First-principles data

| Crystal | Space group | System | Functional | Mean lattice thermal conductivity at 300 K by the Boltzmann equation in a learned potential [W/(m K)] | Lattice thermal conductivity in its best direction at 300 K by the Boltzmann equation in a learned potential [W/(m K)] | Lattice thermal conductivity in its worst direction at 300 K by the Boltzmann equation in a learned potential [W/(m K)] | Ratio of the best direction's lattice thermal conductivity to the worst's at 300 K by the Boltzmann equation in a learned potential | Mean lattice thermal conductivity with one isotope of each element at 300 K by the Boltzmann equation in a learned potential [W/(m K)] | Mean width of the phonons, as a share of their frequency, at 300 K by the Boltzmann equation in a learned potential [%] |
|---|---|---|---|---|---|---|---|---|---|
| HfBaS3 | Pnma | temperature: 300 | Boltzmann equation in PET-MAD, on a structure that the potential relaxed and DFT didn't | 1.93 | 2.11 | 1.80 | 1.17 | 1.93 | 3.6 |